{"compound": "wurtzite AlN", "system": "(O_N–Hf_Al) defect complex, charge -2, atom: Hf with 1 O at 2.09 Å and 3 N at 2.12 to 2.15 Å, part of the defect", "method": "r2SCAN ΔSCF", "remark": "such values missed their lab check, which had only other elements; the frozen core may make Hf's shifts 10 to 20% too large", "core-level Hf 4f binding-energy shift (relative to Hf on Al's site at charge +1) [eV]": -2.99, "initial-state part of the Hf 4f shift (relative to Hf on Al's site at charge +1) [eV]": -2.42, "final-state (screening) part of the Hf 4f shift (relative to Hf on Al's site at charge +1) [eV]": -0.57}
{"compound": "Zr adatom on Cu(100)", "method": "transition-state theory on r2SCAN+rVV10", "remark": "this method missed its lab check on barriers; the prefactor is assumed, and may be tenfold off", "rate per path of exchange with a surface atom (25 °C) [s⁻¹]": 1.0, "rate per path of exchange with a surface atom (100 °C) [s⁻¹]": 330, "rate per path of exchange with a surface atom (250 °C) [s⁻¹]": 230000, "rate per path of exchange with a surface atom (400 °C) [s⁻¹]": 8.9e+06}